First-principles data

Ge4SeS3 [P-1], iodine-on-sulfur substitution (I_{S}), chemically ordered alloy, 2i site, 3 Ge neighbors, mean bond length 2.43 Å | r2SCAN+rVV10 | QTAIM charge of the I atom with the defect in the +1 charge state -0.33 e